DFT results

Compound; Method; Remark; lg(k_f/s⁻¹) at 200 °C, site-normalised, unit coverages; lg(k_f/s⁻¹) at 300 °C, site-normalised, unit coverages; lg(k_f/s⁻¹) at 400 °C, site-normalised, unit coverages; log10 k_b (s⁻¹ per site, unit coverages) at 300 °C
MoCl4* + B* → MoCl3* + BCl* on Mo(110); harmonic transition-state theory on optB88-vdW//rev-vdW-DF2; "the same calculation in rev-vdW-DF2 missed its lab check on barriers; further bonds break past the saddle"; 2.4; 4.3; 5.6; 11.5